Computed values

At the PBEsol on HSE06 geometries level, a Te substitutional neighboring a Pt substitutional in silicon (net charge +1, electron spin 1/2, roughly Cs local symmetry) shows a net unpaired spin on all platinum atoms combined of 0.16 electrons, a net unpaired spin on all silicon atoms combined of 0.82 electrons and a net unpaired spin on all tellurium atoms combined of 0.02 electrons.